Simulation summary

* W(110) (bare) against a-Si3N4 terminated by NH2 at 4.3 per nm² and NH at 4.3 per nm², initial uptake of triisobutylaluminium with no inhibitor, precursor pressure of 10 Pa: transition-state theory on optB88-vdW//r2SCAN+rVV10 (no better than guessing on published processes) (remark: r2SCAN+rVV10 missed its lab check on sticking probabilities; first steps on ideal surfaces, not a film's selectivity; one patch of a glass that a learned potential made; the limits are for a further step that takes 1 s or no time; the slab has a lower form; this approach missed its lab check on selectivity; uptake on Si3N4 is rough; uptake on W(110) may be too high) lower limit of log10 of the uptake-rate ratio W(110)/Si3N4 at 350 °C 0.0, upper limit of log10 of the uptake rate on W(110) over that on Si3N4 at 350 °C 2.2